At the DFT-PBEsol level, the band of the symmetric C-H stretch of CH3 bonded to Si (3 modes per cell) at the reacting site before the step O-SiMe3* + SiH(NMe2)3 → O-SiH(NMe2)2* + SiMe3(NMe2) (earlier: SiMe3(NMe2) binds at O-H and loses NMe2 as HNMe2) on α-cristobalite SiO2(101) with 4.9 single silanols per nm² (1.6 nm² cell) (remark: such values missed their lab check in r2SCAN+rVV10) shows a mean harmonic wavenumber weighted by IR intensity of 2945 cm-1.